Simulation summary

Crystal & Case & Theory & Remark & ΔE_pen of the molecule through the layer, relative to the free gas-phase molecule [eV] \\
\hline
Ti(N(CH3)2)2Cl2 adsorbed on Al-terminated γ-TiAl(110) precovered with 3.7 CH3CH(CH2)CH3 per nm² & surface cell area 1.37 nm² & RPBE//rev-vdW-DF2 & may include a further rebuilding of the surface; a rough estimate, and no saddle; the path's top lies elsewhere & 5.23 \\
adsorbed MoO₂Br₂ on tetragonal MoSi₂(112) (Si termination, 5.6 I/nm² preadsorbed) & surface cell area 1.24 nm² & rev-vdW-DF2 & the search may have missed a lower arrangement of the layer; a rough estimate, and no saddle & 0.17 \\